{"formula": "Hf2TiSiO8", "sg": "I-4m2", "xc": "r2SCAN0", "remark": "doubtful: it includes the strain energy of another functional's geometry", "energy relative to the composition-weighted average of HfSiO4 and HfTiO4 in their I41/amd forms [meV atom⁻¹]": 11.77}